Computed values

intermetallic Co₄Pd [No. 166], (112̄0) facet, 6.3 Å thick film by HSE06 hybrid DFT → computed energy band gap 0.0 eV
RuRhAlSi [F-43m], (110) surface, 6.2 Å film by HSE06 hybrid DFT → DOS within ~0.2 eV of EF 0.342 states/eV per atom
AsO₂ (arsenic dioxide) [No. 62] by HSE06+D3 → computed minimum vertical band gap 5.746 eV
Ta2VFe3 [P63/mmc], (10-10) surface, 12.6 Å film by DFT (PBEsol) → vacuum work function 4.4 eV
intermetallic Ba₄Rh₂Ag [No. 122], Cu incorporated on the Ag sublattice, 1 in every 4 substituted by HSE06 hybrid DFT → DOS within ~0.4 eV of EF 0.409 states/eV per atom
Ba2HgSb2 [Cmc21], (100) surface, 4.9 Å film by HSE06 hybrid DFT → average nearest-neighbor distance 3.004 angstrom, distance between the top and bottom atomic planes of the slab 7.395 angstrom, shortest interatomic distance 2.809 angstrom
barium bismuth aluminum oxide BaBi₂Al₂O₇ [No. 155] by HSE06 hybrid DFT → a-axis length 5.524 angstrom, lattice parameter c 24.28 angstrom
niobium telluride Nb₂Te₃ [No. 11], neutral Te vacancy (5-fold site), 30 atoms/cell by HSE12s → DOS within ~0.4 eV of EF 0.374 states/eV per atom